Computed values

free-standing ZrO2 slab (parent phase: monoclinic P21/c, orientation: (-101), cation layers: 8), adsorbate density 5 H2O/35 Å² on each face; r2SCAN+rVV10 (remark: not checked against measurements); average net Bader charge of surface H2O not coordinated to any cation: -0.01 e; mean surface M–(μ_1-H2O) distance: 2.32 Å; mean net Bader charge of H2O attached to 1 cation at the surface: 0.01 e